First-principles data

r2SCAN molecular dynamics predicts that the sulfur recoil atom in WS$_{2}$ (2H, atom with 3 W neighbours, 150-atom supercell, 0 K, lattice constants from r2SCAN+rVV10, PKA direction ≈3° from [0001], 47° from the direction to a bonded neighbour, path passing 0.2 Å from the S atom 3.1 Å along it, one MD run with a 35.7 eV PKA) (remark: may be off, as a trajectory didn't conserve energy well) has a distance of the primary knock-on atom (PKA) from its initial position at 38.94 fs of 2.76 Å, a distance of the primary knock-on atom (PKA) from its initial position at 59.87 fs of 3.58 Å, a distance of the primary knock-on atom (PKA) from its initial position at 87.72 fs of 3.65 Å, a distance of the primary knock-on atom (PKA) from its initial position at 132.47 fs of 2.45 Å, a distance of the primary knock-on atom (PKA) from its initial position at 196.49 fs of 3.01 Å and a distance of the primary knock-on atom (PKA) from its initial position at 296.44 fs of 4.70 Å.

r2SCAN molecular dynamics gives a recoiling Ga atom in GaSb [F-43m] (bonded to 4 Sb, 144-atom cell at 0 K, kicked about 3° off [-1-1-1], 68° from pointing at a bonded neighbour, on a line that passes 2.3 Å from the Sb atom 4.5 Å ahead, one trajectory after a recoil of 6.31 eV) a distance of the primary knock-on atom (PKA) from its initial position at 5.19 fs of 0.22 Å, a distance of the primary knock-on atom (PKA) from its initial position at 7.91 fs of 0.33 Å, a distance of the primary knock-on atom (PKA) from its initial position at 13.47 fs of 0.55 Å, a distance of the primary knock-on atom (PKA) from its initial position at 19.22 fs of 0.77 Å, a distance of the primary knock-on atom (PKA) from its initial position at 28.25 fs of 1.11 Å and a distance of the primary knock-on atom (PKA) from its initial position at 41.08 fs of 1.55 Å.

r2SCAN molecular dynamics predicts that a recoiling Te atom in Sb2Te3 (tetradymite structure, bonded to 3 Sb, 140-atom cell at 0 K, at r2SCAN+rVV10's lattice, kicked along [0.68 -1 0.32 0.05], 28° from pointing at a bonded neighbour, on a line that passes 1.2 Å from the Te atom 4.1 Å ahead, one trajectory after a recoil of 18.8 eV) has a distance of the primary knock-on atom (PKA) from its initial position at 7.22 fs of 0.38 Å, a distance of the primary knock-on atom (PKA) from its initial position at 11.5 fs of 0.61 Å, a distance of the primary knock-on atom (PKA) from its initial position at 15.88 fs of 0.83 Å, a distance of the primary knock-on atom (PKA) from its initial position at 22.91 fs of 1.16 Å, a distance of the primary knock-on atom (PKA) from its initial position at 37.41 fs of 1.68 Å and a distance of the primary knock-on atom (PKA) from its initial position at 54.47 fs of 2.13 Å.

r2SCAN molecular dynamics gives the molybdenum recoil atom in MoS$_{2}$ (2H, PKA with 6 S neighbours, 150 atoms, T = 0 K, r2SCAN+rVV10 lattice, direction [-1 0.5 0.5 0.29], 24° from the closest bond vector, passing 1.0 Å from the S atom 2.2 Å ahead, one run with E$_{PKA}$ = 20.6 eV) a distance of the primary knock-on atom (PKA) from its initial position at 67.62 fs of 2.28 Å, a distance of the primary knock-on atom (PKA) from its initial position at 102.42 fs of 2.75 Å, a distance of the primary knock-on atom (PKA) from its initial position at 152.73 fs of 3.25 Å, a distance of the primary knock-on atom (PKA) from its initial position at 228.21 fs of 3.51 Å, a distance of the primary knock-on atom (PKA) from its initial position at 339.54 fs of 3.46 Å and a distance of the primary knock-on atom (PKA) from its initial position at 509.41 fs of 3.06 Å.

r2SCAN molecular dynamics predicts that a recoiling O atom in InGaZnO4 (layered, Ga/Zn-ordered structure, axes b < a < c, bonded to 3 In and 1 Zn, 182-atom cell at 0 K, kicked about 3° off [001], 60° from pointing at a bonded neighbour, on a line that passes 1.7 Å from the Zn atom 4.1 Å ahead, one trajectory after a recoil of 14.3 eV) (remark: may be off, as a trajectory didn't conserve energy well) has a distance of the primary knock-on atom (PKA) from its initial position at 314.17 fs of 3.34 Å and a distance of the primary knock-on atom (PKA) from its initial position at 467.92 fs of 3.68 Å.

r2SCAN molecular dynamics predicts that the silicon recoil atom in Si$_{2}$N$_{2}$O (sinoite-type lattice with c < b < a, bonded to 3 N, 1 O, 200-atom cell at 0 K, recoil roughly 3° from anti-parallel to one bond, 68° from a bond to a neighbour, 81° from c, its line 1.6 Å off the N atom 0.7 Å ahead, one trajectory, recoil energy 42.8 eV) has a distance of the primary knock-on atom (PKA) from its initial position at 36.58 fs of 4.78 Å, a distance of the primary knock-on atom (PKA) from its initial position at 55.71 fs of 5.43 Å, a distance of the primary knock-on atom (PKA) from its initial position at 83.59 fs of 5.85 Å, a distance of the primary knock-on atom (PKA) from its initial position at 123.72 fs of 6.16 Å, a distance of the primary knock-on atom (PKA) from its initial position at 184.6 fs of 5.99 Å and a distance of the primary knock-on atom (PKA) from its initial position at 275.27 fs of 5.78 Å.

r2SCAN molecular dynamics predicts that the gallium recoil atom in ordered In$_{0.5}$Ga$_{0.5}$As (CuAu-ordered ZB, knock-on atom with 4 As neighbours, 144-atom box at 0 K, recoil direction [-0.61 -1 0.69], 12° off the nearest bond, undeflected path passing 0.5 Å from the As atom 2.4 Å ahead, single 15.7 eV recoil run) has a distance of the primary knock-on atom (PKA) from its initial position at 6.45 fs of 0.42 Å, a distance of the primary knock-on atom (PKA) from its initial position at 8.22 fs of 0.53 Å, a distance of the primary knock-on atom (PKA) from its initial position at 11.99 fs of 0.75 Å, a distance of the primary knock-on atom (PKA) from its initial position at 19.53 fs of 1.05 Å, a distance of the primary knock-on atom (PKA) from its initial position at 27.42 fs of 1.15 Å and a distance of the primary knock-on atom (PKA) from its initial position at 38.16 fs of 1.21 Å.

r2SCAN molecular dynamics predicts that the gallium recoil atom in GaP [F$\bar{4}$3m] (individual trajectory, 144-atom cell, T = 0 K, struck atom bound to 4 P atoms and given 9.95 eV of kinetic energy, directed about 3° from [$\bar{1}$$\bar{1}$$\bar{1}$] and 68° from the direction of a bonding partner, P atom 4.0 Å forward along the recoil axis at a lateral offset of 2.1 Å) has a distance of the primary knock-on atom (PKA) from its initial position at 58.98 fs of 2.49 Å, a distance of the primary knock-on atom (PKA) from its initial position at 87.47 fs of 3.10 Å, a distance of the primary knock-on atom (PKA) from its initial position at 129.21 fs of 3.57 Å, a distance of the primary knock-on atom (PKA) from its initial position at 197.04 fs of 3.90 Å, a distance of the primary knock-on atom (PKA) from its initial position at 290.95 fs of 4.20 Å and a distance of the primary knock-on atom (PKA) from its initial position at 437.05 fs of 4.77 Å.

r2SCAN molecular dynamics gives a recoiling As atom in AlAs [F-43m] (bonded to 4 Al, 144-atom cell at 0 K, kicked about 3° off [100], 52° from pointing at a bonded neighbour, on a line that passes 1.9 Å from the Al atom 4.3 Å ahead, one trajectory after a recoil of 13.1 eV) a distance of the primary knock-on atom (PKA) from its initial position at 6.91 fs of 0.40 Å, a distance of the primary knock-on atom (PKA) from its initial position at 8.91 fs of 0.51 Å, a distance of the primary knock-on atom (PKA) from its initial position at 13.05 fs of 0.73 Å, a distance of the primary knock-on atom (PKA) from its initial position at 19.72 fs of 1.06 Å, a distance of the primary knock-on atom (PKA) from its initial position at 27.12 fs of 1.39 Å and a distance of the primary knock-on atom (PKA) from its initial position at 41.44 fs of 1.94 Å.

r2SCAN molecular dynamics gives the oxygen recoil atom in SiO$_{2}$ (alpha-quartz phase, 2 bonds to silicon, simulation cell of 180 atoms at 0 K, initial velocity roughly 3° from straight at a bond partner, 3° from head-on to a bonded neighbour and 71° from c, Si atom 1.6 Å forward along the launch line and 0.1 Å off it, one run with recoil energy 51.4 eV) (remark: the pseudopotentials are a few % off in the closest collision) a distance of the primary knock-on atom (PKA) from its initial position at 2.72 fs of 0.63 Å, a distance of the primary knock-on atom (PKA) from its initial position at 3.69 fs of 0.75 Å, a distance of the primary knock-on atom (PKA) from its initial position at 5.55 fs of 0.76 Å, a distance of the primary knock-on atom (PKA) from its initial position at 8.31 fs of 0.57 Å, a distance of the primary knock-on atom (PKA) from its initial position at 12.57 fs of 0.40 Å and a distance of the primary knock-on atom (PKA) from its initial position at 18.77 fs of 0.69 Å.

r2SCAN molecular dynamics predicts that a recoiling Ga atom in GaN [P63mc] (wurtzite structure, bonded to 4 N, 192-atom cell at 0 K, kicked about 3° off [000-1], 69° from pointing at a bonded neighbour, on a line that passes 0.2 Å from the N atom 3.2 Å ahead, one trajectory after a recoil of 51.4 eV) has a distance of the primary knock-on atom (PKA) from its initial position at 5.66 fs of 0.67 Å, a distance of the primary knock-on atom (PKA) from its initial position at 7.57 fs of 0.89 Å, a distance of the primary knock-on atom (PKA) from its initial position at 11.44 fs of 1.33 Å, a distance of the primary knock-on atom (PKA) from its initial position at 17.5 fs of 1.95 Å, a distance of the primary knock-on atom (PKA) from its initial position at 26.08 fs of 2.51 Å and a distance of the primary knock-on atom (PKA) from its initial position at 38.18 fs of 2.81 Å.